First-principles data

In4As3P (space group P-43m) by LDA → mean atomic volume 26.5 A^3/atom